Computed values

When silicon-site rhodium in 4H-silicon carbide (P6₃mc, #186) (4H polytype, charge -2, spin 3/2, on the hexagonal site of Si, about C3v symmetry, nucleus: Si with 4 C at 1.82 to 1.90 Å, 3.07 Å from the atom with the most spin, mean of 6 alike) is calculated with r2SCAN on HSE06 geometries (remark: the isotropic part lacks core polarization), the A_iso(²⁹Si) is -3.16 MHz and the anisotropic HF interaction constant b for ²⁹Si (defined by A∥ = a + 2b) is 0.21 MHz.
We ran DD-PBE0 on HSE06 geometries on a nitrogen–nitrogen defect pair (N_O–N_O) in Si₂N₂O (disilicon dinitride oxide) (Cmc2₁, #36) (charge +1, spin 1/2, about Cs symmetry, nucleus: Si with 1 O at 1.62 Å and 3 N at 1.72 to 1.75 Å, 5.59 Å from the atom with the most spin, mean of 2 alike) (remark: the isotropic part lacks core polarization) and found that its A_iso(²⁹Si) is -1.50 MHz and its anisotropic HF interaction constant b for ²⁹Si (defined by A∥ = a + 2b) is -0.20 MHz.
When Ir on Si's site in β-Si3N4 (P63/m) (charge 0, spin 1/2, about Cs symmetry, nucleus: Si with 4 N at 1.71 to 1.76 Å, 2.97 Å from the atom with the most spin, mean of 2 alike) is calculated with HSE06 hybrid DFT (remark: the isotropic part lacks core polarization), the A_iso(²⁹Si) is -14.6 MHz and the anisotropic HF interaction constant b for ²⁹Si (defined by A∥ = a + 2b) is -1.14 MHz.
When a silicon–bismuth defect pair (Siᵢ–Bi_Si) in Si (silicon) (charge 0, spin 1/2, about Cs symmetry, nucleus: Si with 4 Si at 2.29 to 2.45 Å and 1 Bi at 3.06 Å, part of the defect, 3.06 Å from the atom with the most spin) is calculated with DD-PBE0 on HSE06 geometries (remark: the isotropic part lacks core polarization), the A_iso(²⁹Si) is -8.70 MHz and the anisotropic HF interaction constant b for ²⁹Si (defined by A∥ = a + 2b) is -7.15 MHz.
We ran PBEsol on HSE06 geometries on N on O's site next to Si on Al's site in α-Al2O3 (R-3c) (charge -1, spin 1/2, about C1 symmetry, nucleus: Si with 1 N at 1.68 Å and 2 O at 1.76 to 1.77 Å, part of the defect and with the most spin) (remark: this charge is never the stable one; the isotropic part lacks core polarization) and found that its A_iso(²⁹Si) is -1894 MHz and its anisotropic HF interaction constant b for ²⁹Si (defined by A∥ = a + 2b) is -48.9 MHz.
We ran HSE06 hybrid DFT on a silicon–oxygen defect pair (Si_B–O_N) in c-boron nitride (charge +1, spin 1/2, about Cs symmetry, nucleus: Si with 1 O at 1.66 Å and 3 N at 1.69 to 1.75 Å, part of the defect, 2.54 Å from the atom with the most spin) (remark: this charge is never the stable one; the isotropic part lacks core polarization) and found that its A_iso(²⁹Si) is -120 MHz and its anisotropic HF interaction constant b for ²⁹Si (defined by A∥ = a + 2b) is -19.2 MHz.
When a hydrogen–tin defect pair (Hᵢ–Sn_Ge) in zinc-blende GeSi (an ordered alloy, charge 0, spin 1/2, about C3v symmetry, nucleus: Si with 4 Ge at 2.40 to 2.41 Å and 1 H at 2.53 Å, 5.93 Å from the atom with the most spin, mean of 3 alike) is calculated with PBEsol on HSE06 geometries (remark: this charge is never the stable one; sensitive to the k-mesh; the isotropic part lacks core polarization), the A_iso(²⁹Si) is -1.87 MHz and the anisotropic HF interaction constant b for ²⁹Si (defined by A∥ = a + 2b) is -3.04 MHz.
We ran HSE06 hybrid DFT on Al on Si's site next to Ga on Si's site in α-quartz SiO2 (P3221) (charge -1, spin 1/2, about C1 symmetry, nucleus: Si with 4 O at 1.58 to 1.63 Å, 3.67 Å from the atom with the most spin) (remark: the isotropic part lacks core polarization) and found that its A_iso(²⁹Si) is 0.98 MHz and its anisotropic HF interaction constant b for ²⁹Si (defined by A∥ = a + 2b) is -0.28 MHz.
We ran PBEsol on HSE06 geometries on a silicon–fluorine defect pair (Si_Hf–F_O) in HfSiO₄ (hafnium orthosilicate) (I4₁/amd, #141) (charge +2, spin 1/2, about C1 symmetry, nucleus: Si with 5 O at 1.69 to 1.93 Å and 1 Si at 2.52 Å, part of the defect, 3.15 Å from the atom with the most spin) (remark: the isotropic part lacks core polarization) and found that its A_iso(²⁹Si) is 1.79 MHz and its anisotropic HF interaction constant b for ²⁹Si (defined by A∥ = a + 2b) is -0.26 MHz.
When La on Zr's site next to a vacancy of O in ZrSiO4 (I41/amd) (charge +2, spin 1/2, about C1 symmetry, nucleus: Si with 4 O at 1.60 to 1.65 Å, 1.65 Å from the atom with the most spin) is calculated with r2SCAN on HSE06 geometries (remark: the defect's images may have set the spin's place; the isotropic part lacks core polarization), the A_iso(²⁹Si) is 24.7 MHz and the anisotropic HF interaction constant b for ²⁹Si (defined by A∥ = a + 2b) is -0.66 MHz.
When a tungsten–silicon defect pair (W_Hf–Si_Hf) in monoclinic hafnia (P2₁/c, #14) (charge -2, spin 1, about C1 symmetry, nucleus: Si with 3 O at 1.67 to 1.70 Å, part of the defect, 3.66 Å from the atom with the most spin) is calculated with DD-PBE0 on HSE06 geometries (remark: may be spin-contaminated; the isotropic part lacks core polarization), the A_iso(²⁹Si) is 806 MHz and the anisotropic HF interaction constant b for ²⁹Si (defined by A∥ = a + 2b) is 30.0 MHz.